At the DFT-r2SCAN level, Co4CuGa11 (space group P2/m) shows a volume of 15.1 Å³/atom.